{"formula": "cubic ScZrCoRu", "sg": "F-43m, No. 216", "xc": "DFT (r2SCAN)", "nearest neighbours (Sc–Co) [Å]": 2.77, "nearest neighbours (Sc–Ru) [Å]": 2.77, "nearest neighbours (Zr–Co) [Å]": 2.77}
{"formula": "Mg2ZrPt", "sg": "F-43m", "xc": "DFT (r2SCAN)", "mean Bader basin volume (Mg) [Å³]": 6.4, "mean Bader basin volume (Zr) [Å³]": 17.0, "mean Bader basin volume (Pt) [Å³]": 42.5}
{"formula": "CaTi2O4-type iron(II,III) oxide", "xc": "r²SCAN+U", "elastic constant (C44) [GPa]": 77.9, "elastic constant (C55) [GPa]": 47.4, "elastic constant (C66) [GPa]": 72.0}
{"formula": "monoclinic C27H18Br2", "sg": "C2, No. 5", "xc": "r²SCAN+rVV10", "electron mass (at 6° from the normal to the ab plane) [m_e]": 4.2, "electron mass (at 6° from a) [m_e]": 9.6, "electron mass (along b) [m_e]": 25}
{"formula": "orthorhombic EuAu3", "sg": "Cmcm, No. 63", "xc": "DFT (r2SCAN)", "nearest neighbours (Au–Au) [Å]": 2.75, "nearest neighbours (Eu–Au) [Å]": 3.12}
{"formula": "orthorhombic lanthanum dicyanamide", "sg": "Cmcm, No. 63", "xc": "DFT (r2SCAN)", "field gradient Vzz (La) [×10²¹ V/m²]": -10.8, "field gradient's asymmetry (La)": 0.28, "quadrupole coupling size (La) [MHz]": 53.8, "highest NQR line (La) [MHz]": 11.4}
{"formula": "rhombohedral Sc4Pt2AuZn", "sg": "R-3m, No. 166", "xc": "DFT (r2SCAN)", "states at Fermi level with spin-orbit coupling [per eV per atom]": 0.63}
{"formula": "monoclinic Sr(SH)2·2H2O", "sg": "C2/m, No. 12", "xc": "r²SCAN+rVV10", "electron mass (at 12° from c) [m_e]": 0.36, "electron mass (across that direction) [m_e]": 0.46}
{"formula": "Mg2Ti3VS8", "sg": "Cm", "xc": "hybrid DFT (HSE06)", "calculated band gap [eV]": 0.81}
{"formula": "rhombohedral Ta2AuC", "sg": "R-3m, No. 166", "xc": "DFT (r2SCAN)", "formation energy [eV per atom]": -0.48}
{"formula": "monoclinic Pd3BiSb", "sg": "C2/m, No. 12", "xc": "DFT (r2SCAN)", "interband ε2 (3 eV)": 10, "interband ε2 (5 eV)": 8.2}
{"formula": "CsCaCuCl4", "sg": "P21/m", "xc": "r²SCAN+rVV10", "energy above hull [meV/atom]": 45, "cohesive energy [eV/atom]": 3.83, "density [g/cm³]": 3.37}
{"formula": "orthorhombic Ba2Ga3Si", "sg": "Fmmm, No. 69", "xc": "DFT (r2SCAN)", "remark": "metallic, and in good metals electrons carry most of the heat", "bulk over shear modulus": 1.20, "longitudinal sound speed [km/s]": 4.42, "transverse sound speed [km/s]": 2.77, "mean sound speed [km/s]": 3.05, "Debye temperature [K]": 300, "minimum lattice thermal conductivity [W/(m K)]": 0.60}
{"formula": "tetragonal SrFeGaP", "sg": "P4/nmm, No. 129", "xc": "DFT (r2SCAN)", "largest spin moment within a sphere [μB]": 2.46}
{"formula": "Sc6Ir5Ag", "sg": "Immm", "xc": "DFT (r2SCAN)", "plasma frequency [eV]": 3.79, "rms Fermi velocity [×10⁵ m/s]": 5.00, "resistivity times mean free path [×10⁻¹⁶ Ω m²]": 18.0, "lowest plasma frequency [eV]": 2.83, "highest plasma frequency [eV]": 4.24, "resistivity times mean free path along best axis [×10⁻¹⁶ Ω m²]": 14.9}
{"formula": "orthorhombic Sc6Rh5Ge", "sg": "Immm, No. 71", "xc": "DFT (r2SCAN)", "plasma frequency [eV]": 3.64, "rms Fermi velocity [×10⁵ m/s]": 4.86, "resistivity times mean free path [×10⁻¹⁶ Ω m²]": 19.4, "lowest plasma frequency [eV]": 3.43, "highest plasma frequency [eV]": 3.80, "resistivity times mean free path along best axis [×10⁻¹⁶ Ω m²]": 18.6}